Computed values

erniggliite (Tl2As2SnS6), biaxial ε∥ = +1.2%, (0001) plane; DFT (PBE); strain energy per atom: 2.073 meV per atom; average in-plane stress (tensile positive): 1.053 GPa; directional harmonic mean hole mass ⟨1/mh*⟩⁻¹: 1.526 m₀